Computed values

cleavage of the Sn–O bond by H₂O₂ (O–O bond retained) in water for the Sn(OH)₃-OSn(OH)₃ cluster model of SnO₂, 1 M etchant, 3 more waters treated explicitly, bond from the metal to the incoming group forms first
functional: ωB97M-V/C-PCM//B3LYP-D4
remark: this method missed its lab check; no saddle was found, so a constrained structure stands in for it; includes the metal's uptake of water; the metal may hold too few waters; forms with a further bridge, which can be much lower, were left out
Gibbs energy of the first transition state relative to the separated reactants (Sn-O forms, 25 °C): -62.5 kJ/mol

α-cristobalite SiO2(101) with 4.9 single silanols per nm², band of the O-H stretch of weakly hydrogen-bonded OH bonded to Si (the lower in wavenumber of 2 such; 3 modes per cell) at the reacting site before the step O-SiMe3* + AlCl3 → O-AlCl2* + SiMe3Cl (earlier: SiMe3(NMe2) binds at O-H and loses NMe2 as HNMe2), 1.6 nm² cell
functional: r²SCAN+rVV10
remark: such values missed their lab check in r2SCAN+rVV10
harmonic wavenumber (intensity-weighted mean): 3692 cm-1
harmonic wavenumber with D in place of H: 2689 cm-1

bare Cu(100), ordered monolayer of the sulfonic acid C4H10O3S (R-SO3H → RSO3* + ½ H2, R = butyl), 5.26 molecules per nm², 2 per cell
functional: optB88-vdW on rev-vdW-DF2 geometries
remark: not checked against measurements
reaction energy per molecule (from the uncoated surface and the gas, negative if favourable): -1.77 eV

aqueous oxidation of the Si-As bond of SiH2(OH)-AsH2 (a cluster model of arsenic-doped silicon) by H2O2 with F⁻, 3 additional explicit water molecules, 1 M preassociated etchant, stepwise oxidation
functional: r²SCAN-D4/SMD//B3LYP-D4
remark: this method missed its lab check; the change with temperature is unreliable
log10 of the Eyring rate per bond in s⁻¹ (80 °C, 1 mol/L of preassociated etchant): 5.7

LiIr3 (space group Imm2), (110) top surface, current in that plane and perpendicular to [001], single crystal with fully diffuse surfaces
functional: r²SCAN + a Boltzmann size-effect model
remark: not checked against measurements; its bulk resistivity comes from a calculation that missed its lab check
square-wire resistivity at 295 K (5 nm wide): 42.4 μΩ cm
square-wire resistivity at 295 K (10 nm wide): 32.0 μΩ cm
square-wire resistivity at 295 K (20 nm wide): 26.6 μΩ cm

oxygen vacancy with incorporated fluorine near the interface between amorphous SiO₂ and the amorphous InGaZnO₄ beneath it, 1.3 Å from interface 1 on the amorphous InGaZnO₄ side
functional: r2SCAN meta-GGA
remark: one site in one model; a lower structure may be missing; not checked against measurements
binding energy (positive if bound) relative to interstitial F 5.1 Å into the amorphous InGaZnO4 (Fermi level at the VBM of amorphous InGaZnO4): 1.64 eV

diamond-cubic germanium, complex formed by a substitutional sulfur atom and a substitutional gallium atom, at the measured lattice, charge 0, spin 1/2, about C3v symmetry, nucleus: Ge with 4 Ge at 2.45 to 2.46 Å, 9.78 Å from the atom with the most spin, mean of 3 alike
functional: PBEsol on HSE06 geometries
remark: the cell is far too small for this state; sensitive to the k-mesh
net spin on the atom (in its Voronoi cell): 0.005 electrons

freestanding (111)-oriented Hf₀.₅Zr₀.₅O₂ thin film 6 cation layers thick, cut from the ferroelectric orthorhombic Pca2_1 phase, polar axis c, Hf and Zr in alternate planes, with 1 × (OH⁻ added on the positive face and H⁺ added on the negative face), doped with 1 Sr for Hf and 1 O vacancy per 45 Å² cell, dopants in the outermost cation layer at the polarization's positive face
functional: r²SCAN+rVV10
remark: not checked against measurements; includes a lasting rearrangement of the host
mean change on doping in the bond vectors of cation layer 1 (counted from the polarization's positive face): 0.52 Å
mean change on doping in the bond vectors of cation layer 2 (counted from the polarization's positive face): 0.11 Å
mean change on doping in the bond vectors of cation layer 3 (counted from the polarization's positive face): 0.03 Å
mean change on doping in the bond vectors of cation layer 4 (counted from the polarization's positive face): 0.01 Å
mean change on doping in the bond vectors of cation layer 5 (counted from the polarization's positive face): 0.00 Å
mean change on doping in the bond vectors of cation layer 6 (counted from the polarization's positive face): 0.00 Å

a-InGaZnO (In:Ga:Zn = 2:3:1), O atom (bonded to 1 In, 2 Ga and 1 Zn; 2.42 Å from the defect) at an O vacancy (charge 0; the missing O was bonded to 1 In and 2 Ga; nearest metals Ga at 1.6 Å, Ga at 1.6 Å, In at 2.3 Å, Ga at 3.5 Å and Ga at 3.8 Å)
functional: HSE06 on r²SCAN geometries
remark: such values missed their lab check; a learned potential made the glass
quadrupole coupling C_Q of ¹⁷O: 1.41 MHz

Si₃₂P₄O₇₄ supercell representing PSG with Si/P = 8, reaction Si-O + CH3OH → Si-OCH3 + H-O of one molecule with one Si-O bond, attack at Si 4-fold coordinated by O, leaving O 2-fold coordinated by Si with a 126° bond angle, one 1.63 Å bond chosen for low TS and product energies
functional: rev-vdW-DF2 on r²SCAN+rVV10 geometries
remark: not checked against measurements; the glass is a bond-switching model
energy of the molecule beside the bond before it reacts (relative to the free gas and the empty glass): -0.38 eV

niobium trialuminide (space group #139), scandium-for-aluminum substitution, most favorable crystallographically distinct site, rich conditions limited only by the pure elements or spontaneous vacancies, no other intermetallics or compounds included
functional: r2SCAN meta-GGA
remark: not checked against measurements
solution energy (Nb-rich, Sc from bulk Sc): 0.00 eV
solution energy (Al-rich, Sc from bulk Sc): 0.64 eV

a-InGaZnO (In:Ga:Zn = 1:3:6), Zn atom (bonded to 4 O; 2.34 Å from the defect) at interstitial H (charge +1; as a hydroxyl; nearest metals Ga at 2.2 Å, Zn at 2.3 Å, Zn at 2.3 Å, Zn at 2.7 Å and Zn at 2.8 Å)
functional: HSE06 on r²SCAN geometries
remark: such values missed their lab check; a learned potential made the glass; includes a lasting rearrangement of the glass
quadrupole coupling C_Q of ⁶⁷Zn: -16.0 MHz